Simulation summary

According to PET-MAD-S 1.6 (machine-learned potential), a Hf substitutional on Ag in orthorhombic Ag2O3 [Fdd2, no. 43] (1/12 substitution) has a substitution energy of -10.63 eV.
At the DFT (PBEsol) level, a N substitutional on O (next to 3 Bi) in triclinic Bi4MgO8 [P-1, no. 2] (1/16 substitution) shows a substitution energy of 4.11 eV.
According to r2SCAN meta-GGA, a Cu substitutional on Ru in tetragonal RuTa6V [I4/mmm, no. 139] (1/4 substitution) has a substitution energy of 2.07 eV.
According to HSE06 hybrid DFT, a C substitutional on N (next to 2 Hf and 4 Zr) in triclinic Hf2N3Zr2 [P-1, no. 2] (1/12 substitution) (remark: doubtful: it includes the strain energy of another functional's geometry) has a substitution energy of 1.38 eV.